According to HSE06 on r²SCAN geometries, a Zn atom (bonded to 4 O at 1.95 to 2.12 Å) in amorphous In-Ga-Zn oxide (In:Ga:Zn = 2:1:2) (defect-free, quenched sample 5) (remark: such values missed their lab check; a learned potential made the glass) has a ⁶⁷Zn quadrupolar coupling constant C_Q of 19.9 MHz. At the r²SCAN+rVV10 level, a Si dangling bond (backed by two Si and one Ge, a centre of the Pb family) near the interface of SiO2/Si0.75Ge0.25(001) interface with the Si0.75Ge0.25 strained to Si (0.9 Å into the Si0.75Ge0.25 from interface 1, total charge 0, reaction: Si-H + H2S → Si-SH + H2) (remark: one path at one site in one model; not checked against measurements) shows an ETS − [E(neutral passivated site) + E(H2S, gas)] of 1.57 eV. At the r²SCAN+rVV10 level, the band of the bend of OH bonded to Si (mixed with the Si-O stretch of OH bonded to Si; motion of the slab's own bonds; 3 modes per cell) at the reacting site before the step O-H* + Hf(OMe)4 → O-Hf(OMe)3* + MeOH on α-cristobalite SiO2(101) with 4.9 single silanols per nm² (1.6 nm² cell) (remark: not checked against measurements) shows an infrared intensity per cell for polarization perpendicular to the surface of 6.5 km/mol. At the HISS level, a Si dangling bond (backed by two Si and one Ge, a model of the Pb1 centre) near the interface of SiO2/Si0.5Ge0.5(001) interface with the Si0.5Ge0.5 strained to Si (1.0 Å into the Si0.5Ge0.5 from interface 1, total charge -1, reaction: Si-H → bare Si + H in a nearby bond) (remark: one path at one site in one model; the bonds that change differ from those named; the same calculation in HSE06 missed its lab check) shows an energy of the transition state relative to the neutral passivated site alone and an electron at the conduction edge of Si0.5Ge0.5 of 2.59 eV and an energy of the final state relative to the neutral passivated site alone and an electron at the conduction edge of Si0.5Ge0.5 of 2.21 eV. At the RPBE//r²SCAN+rVV10 level, bare GaAs(110) following fluorine adsorption, 8.9 × 10¹⁴ cm⁻² F added (1.35 nm² supercell) (remark: a rebuilt layer, which a real surface needn't reach; r2SCAN+rVV10 missed its lab check on level shifts) shows a change in vacuum level on surface modification, aligned to the potential in the slab interior of 1.27 eV. At the PBE0-D4//rev-vdW-DF2 level, solid Fe(tBu-dad)2 (4 formula units per primitive unit cell of the Pnma molecular crystal) (remark: the same calculation in rev-vdW-DF2 missed its lab check on differences between like compounds) shows an energy of sublimation in the static-lattice approximation of 102.3 kJ/mol, an enthalpy of sublimation at 298 K, estimated as the static sublimation energy minus 2RT of 97.3 kJ/mol and a dispersion component (D4) of the static energy of sublimation of 125.6 kJ/mol. According to optB86b-vdW on r²SCAN geometries, Y migration by the interstitial mechanism in WN [Pm-3m] (remark: not checked against measurements) has a migration barrier in all three dimensions of 6.37 eV and a solution energy at the highest saddle point, relative to bulk Y of 6.43 eV. According to HSE06 on r²SCAN geometries, a Zn atom (bonded to 4 O at 1.99 to 2.14 Å) in amorphous GaZnO_x (Ga/Zn = 1/5) (quenched structure 5, no defects) (remark: such values missed their lab check; a learned potential made the glass) has a ⁶⁷Zn quadrupolar coupling constant C_Q of 19.8 MHz. At the RPBE ΔSCF on r²SCAN+rVV10 geometries level, a Hf atom (bonded to 4 N, and to Cu of the surface) of intact adsorbed Hf(NEtMe)4 on bare Cu(111) (coverage 0.67 per nm²) (remark: its lab check passed, but had no case like this; its calibration, in a metal, may not carry over; less sure for a transition metal in a compound) shows a BE(Hf 4f7/2) relative to the Fermi edge with single-line experimental calibration of 15.48 eV. According to r²SCAN on r²SCAN+rVV10 geometries, a C atom (in CH3Zn; bonded to 3 H and Zn) of reacted ZnMe2 (split into CH3Zn (on Co) and CH3 (on Co)) on bare Co(0001) (coverage 1.19 per nm²) (remark: other products may be lower; the hole is probably overscreened in this small cell; a charge-transfer final state, so the main line may lie higher) has a final-state partial charge on C from Bader analysis, including the charge of the core hole of -1.16 e and an extra electrons in the adsorbate's Bader volumes with the core hole relative to the ground state (overestimate of charge transfer) of 0.69. According to RPBE ΔSCF on r²SCAN+rVV10 geometries, an F atom (in C4F4; bonded to C; one of 4 alike) of reacted hexafluorobutadiene (split into 2 × F (on Al) and C4F4 (on Al)) on clean Al(111) surface (adsorbed at an areal density of 0.91/nm²) (remark: its lab check passed, but had no case like this; other products may be lower) has a BE(F 1s) relative to the Fermi edge with single-line experimental calibration of 685.38 eV. According to r²SCAN+rVV10, the etch step (*C)2(*CH)CH + I(g) → (*C)2(*CH)C• + HI(g) (I• taking H) on diamond(100)(2×1) with each dimer atom capped by one H (1.01 nm² supercell) (remark: not checked against measurements; without the halogen atom's spin-orbit coupling) has a reaction energy ΔE = E(separated products) − E(separated reactants) of 1.15 eV. At the HISS + transition-state theory with r²SCAN prefactors level, oxygen vacancy in amorphous In–Zn–O (In:Zn = 1:3) (averaged over samples) (remark: a learned potential made the glass; not checked against measurements) shows a log10 of the defect diffusion coefficient in cm²/s at 200 °C, with the Fermi level at the CBM and trapping at charge 0 of -18.0, a log10 of the defect diffusion coefficient in cm²/s at 300 °C, with the Fermi level at the CBM and trapping at charge 0 of -15.0 and a log10 of the defect diffusion coefficient in cm²/s at 400 °C, with the Fermi level at the CBM and trapping at charge 0 of -12.9. According to ωB97M-V/SMD//B3LYP-D4, the third transition state in the aqueous cleavage of the Ge-Ge bond of Ge(OH)3-GeH3 (a cluster model of germanium) by HF with H3O⁺ (3 further explicit waters, etchant at 1 mol/L, its parts already together, associative path; at this point: H transfer) has a central Ge atomic charge (IAO) of 1.88 e and a partial charge on the leaving germanium from intrinsic atomic orbital analysis of -0.18 e. According to PBEsol on r²SCAN geometries, Li_i in amorphous Ti42Si8N50 (initial guess: largest voids, structure relaxed, mean across sites) (remark: not checked against measurements; a learned potential made the glass; the glass settled further at some sites) has a solution energy with bulk lithium as the reference state of -1.10 eV. According to RPBE on r²SCAN geometries, the recoil ejection of MoBr from the surface of initially bare Mo(110), then modified (added Br: 7.2 per nm²) (kick along the outward normal to the group MoBr as a whole with ligands that it shared with its neighbours, which has 10 Mo-Mo, 1 Mo-Br and 2 Br-Mo bonds to the surface and whose Mo lies 2.07 Å below the highest atom, 0.84 nm² cell at 0 K) (remark: the same calculation in r2SCAN missed its lab check on differences between elements' cohesive energies) has a frozen-fragment dissociation energy for loss of neutral MoBr of 7.21 eV.